1. BaMg2S3 (Immm, #71), (010) slab, film 12.9 angstroms in thickness: TPSS electron affinity χ 2.86 eV
2. Cd4ZnSSe4 (R3m, #160), (11-20) slab, film 6.3 angstroms in thickness: HISS electron affinity χ 3.71 eV
3. SrLaAgSe3 (P21/m, #11), (100) slab, film 15.3 angstroms in thickness: DFT (PBEsol) electron affinity χ 3.99 eV
4. SrAuBi (F-43m), (110) surface, 5.0 Å film: DFT-LDA electron affinity χ 2.44 eV
5. PbSnSSe (R3m), (11-20) surface, 10.5 Å film: DFT-LDA (remark: doubtful: the cells may differ in a second way, such as a distortion that only some of them made, so their differences needn't come from the stated change) electron affinity χ 3.97 eV
6. Mg8SiSn3, (111) surface slab, ≈12 Å thick, Mg → Zn substitution at the outermost Mg sites: HISS+SOC electron affinity χ 4.33 eV
7. ThNAt (P4/nmm), sheet, 3 layers: r2SCAN+rVV10 electron affinity χ 2.85 eV
8. NaCuF3 (Pnma, #62), (001) slab, film 8.1 angstroms in thickness: r2SCAN meta-GGA electron affinity χ 5.41 eV
9. Zr2TiGeO8 (Imm2, #44), (010) slab, film 9.9 angstroms in thickness: DFT (PBEsol) electron affinity χ 5.33 eV
10. TiSn3S8 (P2/m, #10), free-standing 2D crystal, 2L: r2SCAN meta-GGA electron affinity χ 5.97 eV
11. Gd3CuO6 (P-1, #2), (110) slab, film 5.9 angstroms in thickness: HSE06 hybrid DFT (remark: doubtful: the cells may differ in a second way, such as a distortion that only some of them made, so their differences needn't come from the stated change) electron affinity χ 4.15 eV
12. La2ZnTiO6 (P21/c, #14), (010) slab, film 8.4 angstroms in thickness: r2SCAN+rVV10 electron affinity χ 2.69 eV
13. GaAl2BN4 (I-4, #82), (100) slab, film 10.6 angstroms in thickness: PBEsol+D3 (remark: doubtful: a missing or small moment may come from starting with too little spin, or none) electron affinity χ 5.73 eV
14. Mg2Cd2S3Se (Cm), (010) surface, 6.2 Å film: r2SCAN meta-GGA electron affinity χ 3.38 eV
15. chalcopyrite GaAlAs2, (110) slab, film 6.0 angstroms in thickness: DFT-LDA electron affinity χ 4.98 eV
16. BaTiF6, (11-20) surface slab, ≈7 Å thick, F → Cl substitution at the outermost F sites: r2SCAN meta-GGA electron affinity χ 5.34 eV
17. Sr2CdO3 (P-3m1), (11-20) surface, 10.6 Å film: MS-B86bl electron affinity χ 1.63 eV
18. InGa3BP5 (R3m), (11-20) surface, 3.8 Å film: rev-vdW-DF2 electron affinity χ 3.91 eV
19. CdZnSeTe (Cc, #9), (010) slab, film 12.9 angstroms in thickness: r2SCAN meta-GGA electron affinity χ 3.87 eV
20. AlSiCN (P3m1, #156), (11-20) slab, film 7.7 angstroms in thickness: HSE06 hybrid DFT electron affinity χ 2.79 eV
21. CsThS2F (P21/m, #11), (010) slab, film 10.4 angstroms in thickness: DFT (PBEsol) electron affinity χ 2.42 eV
22. Ge4Si (I41/amd), (101) surface, 11.8 Å film, hydrogen-capped: r2SCAN meta-GGA electron affinity χ 3.39 eV
23. CsCaInBr6 (P312, #149), (11-20) slab, film 7.2 angstroms in thickness: r2SCAN+D4 electron affinity χ 4.13 eV
24. cubic BaF2 (Fm-3m, #225), (110) slab, film 6.5 angstroms in thickness: HSE06 hybrid DFT electron affinity χ 0.58 eV
25. MgCdSSe (Pmc21, #26), (010) slab, film 7.2 angstroms in thickness: mTASK electron affinity χ 2.76 eV
26. LaTaN2O (Pmc21), (110) surface, 9.9 Å film: HISS electron affinity χ 3.21 eV
27. Na2Nb2Se3S (P3m1, #156), (11-20) slab, film 8.7 angstroms in thickness: DFT (PBEsol) electron affinity χ 4.00 eV
28. GaAl2N3 (C2/m, #12), (100) slab, film 18.5 angstroms in thickness: optB88-vdW electron affinity χ 3.15 eV
29. Rb2PtH6 (Fm-3m, #225), (110) slab, film 6.0 angstroms in thickness: TPSS electron affinity χ 1.04 eV
30. Y2Cu2GeSn (P3m1, #156), (11-20) slab, film 4.4 angstroms in thickness: HISS electron affinity χ 3.18 eV
31. TaO2I (Cmcm, #63), free-standing 2D crystal, 1-layer: rev-vdW-DF2 electron affinity χ 5.01 eV
32. Na3Ba3As2Bi (P-62m), (10-10) surface, 14.2 Å film: HISS+SOC electron affinity χ 1.53 eV